Calculations on CaNb2In4 [I4/mmm, No. 139] with PET-OMat-S (machine-learned potential) yield an elastic constant C44 of 40.40 GPa, a Poisson's ratio (Hill average) of 0.264, a longitudinal speed of sound in a polycrystal of 4.331 km/s, a transverse speed of sound in a polycrystal of 2.452 km/s and an elastic Debye temperature of 286.9 K.

Calculations on CaPbTe2 [P4/mmm, No. 123] with vdW-DF-cx (remark: doubtful: the differences between the cells may be largely numerical noise or rounding) yield an elastic constant C44 of 16.19 GPa.

With PET-MAD-S 1.6 (machine-learned potential), we obtain for LiAgAl2Se4 [I-42m] an elastic constant C44 of 21.82 GPa, a Poisson's ratio (Hill average) of 0.314, a longitudinal speed of sound in a polycrystal of 4.200 km/s, a transverse speed of sound in a polycrystal of 2.186 km/s and an elastic Debye temperature of 253.5 K.

Calculations on V3MoAl2C2 [P3m1] with PET-OMat-S (machine-learned potential) yield an elastic constant C44 of 130.8 GPa, a Poisson's ratio (Hill average) of 0.212, a longitudinal speed of sound in a polycrystal of 7.742 km/s, a transverse speed of sound in a polycrystal of 4.682 km/s and an elastic Debye temperature of 666.0 K.

Calculations on Nb5MoCo4 [P4/mmm, No. 123] with SevenNet-l3i5 (machine-learned potential) yield an elastic constant C44 of 28.69 GPa, a Poisson's ratio (Hill average) of 0.434, a longitudinal speed of sound in a polycrystal of 5.160 km/s, a transverse speed of sound in a polycrystal of 1.764 km/s and an elastic Debye temperature of 241.4 K.

Calculations on Mn6FeGaO2 [Fm-3m, No. 225] with PBEsol yield an elastic constant C44 of 26.83 GPa, a largest spin moment on one atom of 2.813 μB, a Poisson's ratio (Hill average) of 0.350, a longitudinal speed of sound in a polycrystal of 4.652 km/s, a transverse speed of sound in a polycrystal of 2.234 km/s and an elastic Debye temperature of 332.8 K.

With PET-OMAD-S (machine-learned potential), we obtain for Sc3Cu2Zn [P4/mmm, No. 123] an elastic constant C44 of 57.08 GPa, a Poisson's ratio (Hill average) of 0.287, a longitudinal speed of sound in a polycrystal of 5.151 km/s, a transverse speed of sound in a polycrystal of 2.813 km/s and an elastic Debye temperature of 363.2 K.

With r2SCAN, we obtain for MgHg3S2Se2 [R3m, No. 160] an elastic constant C44 of 13.26 GPa, a Poisson's ratio (Hill average) of 0.371, a longitudinal speed of sound in a polycrystal of 3.362 km/s, a transverse speed of sound in a polycrystal of 1.521 km/s and an elastic Debye temperature of 170.3 K.

With r2SCAN, we obtain for B2 VRu an elastic constant C44 of 103.8 GPa, a Poisson's ratio (Hill average) of 0.354, a longitudinal speed of sound in a polycrystal of 6.401 km/s, a transverse speed of sound in a polycrystal of 3.040 km/s and an elastic Debye temperature of 429.7 K.

With HSE06, we obtain for L12 ScIr3 an elastic constant C44 of 197.5 GPa, a Poisson's ratio (Hill average) of 0.270, a longitudinal speed of sound in a polycrystal of 5.193 km/s, a transverse speed of sound in a polycrystal of 2.913 km/s and an elastic Debye temperature of 392.3 K.

Calculations on SiGe [I-4, No. 82] with GFN1-xTB (tight binding) yield an elastic constant C44 of 49.35 GPa, a Poisson's ratio (Hill average) of 0.278, a Vickers hardness (empirical estimate) of 6.095 GPa, a longitudinal speed of sound in a polycrystal of 6.022 km/s, a transverse speed of sound in a polycrystal of 3.339 km/s and an elastic Debye temperature of 388.8 K.

Calculations on LiZrRhSi [F-43m, No. 216] with HSEsol yield an elastic constant C44 of 112.0 GPa, a Poisson's ratio (Hill average) of 0.280, a longitudinal speed of sound in a polycrystal of 6.504 km/s, a transverse speed of sound in a polycrystal of 3.594 km/s and an elastic Debye temperature of 492.8 K.